Calculated properties

Task: estimate the ωB97X result for S substituting for Br in RbAgH2Br4 (I222) (1 in 16).
Answer: calculated highest occupied to lowest unoccupied eigenvalue gap 5.289 eV, total spin magnetic moment of the cell 1 μ_B and maximum local spin moment 0.305 μ_B

Q: What does DFT-PBEsol give for the (100) surface of BeAg2SnS4 (I-4) (5.6 Å film)?
A: The ionization potential is 5.6 eV.

Task: estimate the DFT-HSE06 result for BiIn5Mg2 (Pbam, no. 55).
Answer: average DOS within approximately ±0.4 eV of the Fermi level 0.390 states/eV per atom

Task: estimate the DFT-HSE06 result for a (10-10)-oriented surface of PdZrSi (P-62m, no. 189) (5.7 Å thick layer) (remark: doubtful: it includes the strain energy of another functional's geometry).
Answer: surface energy γ 2.4 J/m²